Computed values

B3LYP-D4/C-PCM with 12 explicit outer waters predicts that [HfF<sub>5</sub>(OH)]²⁻ in aqueous solution (octahedral coordination, spin singlet) has a Hf–F bond length (avg.) of 2.049 Å, a ⟨r(Hf–O<sub>OH</sub>)⟩ of 2.048 Å, a number of H-bonds donated to outer-shell waters of 1 and a n<sub>HB</sub> accepted from outer-shell waters of 9.